DFT results

Q: What does vdW-DF2 give for H2S adsorbed on bare cubic TaN(100), distorted (coverage 0.65 per nm², intact) (remark: the thin slab distorts; the surface is metastable, as it has a lower form; at best metastable, as a reacted form is lower in r2SCAN+rVV10)?
A: The length of the shortest adsorbate-to-surface S-Ta bond is 2.75 Å.